Computed values

When a pair made of Al-site Mg and an Al vacancy in rhombohedral lanthanum aluminum oxide in R-3c is calculated with r2SCAN meta-GGA (remark: the host may rearrange around Mg_Al–v_Al(+2); a level of Mg_Al–v_Al may be missing), the metastable ε(2+/+) − Ev is -0.07 eV.